crystal; symmetry; system; functional; remark; result
NbMoB; Cmcm; (111) surface; RPBE; on (111), O next to Nb, H to B and Nb; "RPBE energy barrier for dissociative chemisorption of H2O(g) 0.00 eV; dissociation barrier of adsorbed H2O (RPBE) 0.55 eV; transition-state energy E_TS for dissociative adsorption of H2O with the RPBE functional 0.00 eV"
ZrMoN; #129; (001) slab; RPBE; on (001), O next to Zr, H to N and Zr; "RPBE energy barrier for dissociative chemisorption of H2O(g) 0.07 eV; dissociation barrier of adsorbed H2O (RPBE) 0.38 eV; transition-state energy E_TS for dissociative adsorption of H2O with the RPBE functional 0.074 eV"
Co5Ga6; Immm; (001) surface; RPBE; on (001), O next to Ga, H to Co; "RPBE energy barrier for dissociative chemisorption of H2O(g) 1.00 eV; transition-state energy E_TS for dissociative adsorption of H2O with the RPBE functional 1.004 eV"
Ni5Pd7; #12; (001) slab; RPBE; on the second side of (001), O next to Ni, H to Ni and Pd; "RPBE energy barrier for dissociative chemisorption of H2O(g) 0.83 eV; dissociation barrier of adsorbed H2O (RPBE) 0.94 eV; transition-state energy E_TS for dissociative adsorption of H2O with the RPBE functional 0.835 eV"
LiNiRuSi; #216; (110) slab; RPBE; on (110), with the saddle 0.06 eV below the gas; RPBE energy barrier for dissociative chemisorption of H2O(g) 0.00 eV
CaNi2As2; #139; (103) slab; RPBE; on (103), O next to Ca, H to As; "RPBE energy barrier for dissociative chemisorption of H2O(g) 0.46 eV; dissociation barrier of adsorbed H2O (RPBE) 0.94 eV; transition-state energy E_TS for dissociative adsorption of H2O with the RPBE functional 0.46 eV; E_ads(dissociated H2O, adjacent fragments, RPBE) 0.27 eV"
MnFe6Ga6; #71; (010) slab; RPBE; on the Ga side of (010), next to Fe; "RPBE energy barrier for dissociative chemisorption of H2O(g) 0.57 eV; dissociation barrier of adsorbed H2O (RPBE) 0.71 eV; transition-state energy E_TS for dissociative adsorption of H2O with the RPBE functional 0.565 eV; E_ads(dissociated H2O, adjacent fragments, RPBE) -0.91 eV"
Fe8Al2Si; #12; (51-1) slab; RPBE; on (51−1), next to Fe; "RPBE energy barrier for dissociative chemisorption of H2O(g) 0.44 eV; dissociation barrier of adsorbed H2O (RPBE) 0.67 eV; transition-state energy E_TS for dissociative adsorption of H2O with the RPBE functional 0.44 eV; E_ads(dissociated H2O, adjacent fragments, RPBE) -1.16 eV"
ordered Zr0.75Ti0.25N; #166; (01-18) slab; RPBE; on (01−18), with the saddle 0.15 eV below the gas; RPBE energy barrier for dissociative chemisorption of H2O(g) 0.00 eV
IrAl3; #194; (10-10) slab; RPBE; on (10−10), with the saddle 0.13 eV below the gas; RPBE energy barrier for dissociative chemisorption of H2O(g) 0.00 eV
Fe3Co4; #139; (110) slab; RPBE; on (110), O next to Fe, H to Co and Fe; "RPBE energy barrier for dissociative chemisorption of H2O(g) 0.59 eV; dissociation barrier of adsorbed H2O (RPBE) 0.81 eV; transition-state energy E_TS for dissociative adsorption of H2O with the RPBE functional 0.59 eV"
Ba4Bi3; #220; (100) slab; RPBE; on (100), with the saddle 0.26 eV below the gas; RPBE energy barrier for dissociative chemisorption of H2O(g) 0.00 eV
Nb2CuSi2; #71; (121) slab; RPBE; on (121), O next to Nb, H to Cu and Nb; "RPBE energy barrier for dissociative chemisorption of H2O(g) 0.03 eV; dissociation barrier of adsorbed H2O (RPBE) 0.64 eV; transition-state energy E_TS for dissociative adsorption of H2O with the RPBE functional 0.03 eV; E_ads(dissociated H2O, adjacent fragments, RPBE) -0.83 eV"
InSn2Ge4Te8; P-1; (111) surface; RPBE; on (111), O next to Ge, H to Te; "RPBE energy barrier for dissociative chemisorption of H2O(g) 0.85 eV; dissociation barrier of adsorbed H2O (RPBE) 0.93 eV; transition-state energy E_TS for dissociative adsorption of H2O with the RPBE functional 0.846 eV; E_ads(dissociated H2O, adjacent fragments, RPBE) 0.82 eV"
MgHf; #129; (001) slab; RPBE; on (001), nearest to Mg; "RPBE energy barrier for dissociative chemisorption of H2O(g) 0.07 eV; dissociation barrier of adsorbed H2O (RPBE) 0.45 eV; transition-state energy E_TS for dissociative adsorption of H2O with the RPBE functional 0.069 eV"
Nb2Se; #12; (001) slab; RPBE; on (001), next to Nb; "RPBE energy barrier for dissociative chemisorption of H2O(g) 0.78 eV; dissociation barrier of adsorbed H2O (RPBE) 1.08 eV; transition-state energy E_TS for dissociative adsorption of H2O with the RPBE functional 0.778 eV; E_ads(dissociated H2O, adjacent fragments, RPBE) -0.30 eV"
La3Bi2Te; Immm; (010) surface; RPBE; on (010), O next to La, H to Bi and La; "RPBE energy barrier for dissociative chemisorption of H2O(g) 0.44 eV; dissociation barrier of adsorbed H2O (RPBE) 0.94 eV; transition-state energy E_TS for dissociative adsorption of H2O with the RPBE functional 0.444 eV"
CsCl-type TiCo; -; (110) slab; RPBE; on (110), with the saddle 0.31 eV below the gas; RPBE energy barrier for dissociative chemisorption of H2O(g) 0.00 eV
hexagonal TaB2; -; (10-11) slab; RPBE; on (10−11), O next to Ta, H to B and Ta; "RPBE energy barrier for dissociative chemisorption of H2O(g) 0.28 eV; dissociation barrier of adsorbed H2O (RPBE) 0.70 eV; transition-state energy E_TS for dissociative adsorption of H2O with the RPBE functional 0.28 eV; E_ads(dissociated H2O, adjacent fragments, RPBE) -0.45 eV"
ScTi3N4; #65; (201) slab; RPBE; on (201), with the saddle 0.12 eV below the gas; RPBE energy barrier for dissociative chemisorption of H2O(g) 0.00 eV
CuSn2Sb3; #9; (11-1) slab; RPBE; on the Sb side of (11−1), O next to Sn, H to Sb; "RPBE energy barrier for dissociative chemisorption of H2O(g) 0.60 eV; dissociation barrier of adsorbed H2O (RPBE) 0.88 eV; transition-state energy E_TS for dissociative adsorption of H2O with the RPBE functional 0.60 eV; E_ads(dissociated H2O, adjacent fragments, RPBE) 0.07 eV"
InTi3N2; #194; (10-10) slab; RPBE; on (10−10), next to Ti; "RPBE energy barrier for dissociative chemisorption of H2O(g) 0.01 eV; dissociation barrier of adsorbed H2O (RPBE) 0.49 eV; transition-state energy E_TS for dissociative adsorption of H2O with the RPBE functional 0.006 eV; E_ads(dissociated H2O, adjacent fragments, RPBE) -1.31 eV"
Ru3Ir; #194; (0001) slab; RPBE; on (0001), O next to Ru, H to Ir; "RPBE energy barrier for dissociative chemisorption of H2O(g) 0.62 eV; dissociation barrier of adsorbed H2O (RPBE) 0.80 eV; transition-state energy E_TS for dissociative adsorption of H2O with the RPBE functional 0.62 eV; E_ads(dissociated H2O, adjacent fragments, RPBE) -0.50 eV"
Fe3Ni12Ge; P4/mmm; (114) surface; RPBE; on (114), O next to Fe, H to Fe and Ni; "RPBE energy barrier for dissociative chemisorption of H2O(g) 0.73 eV; dissociation barrier of adsorbed H2O (RPBE) 0.90 eV; transition-state energy E_TS for dissociative adsorption of H2O with the RPBE functional 0.735 eV"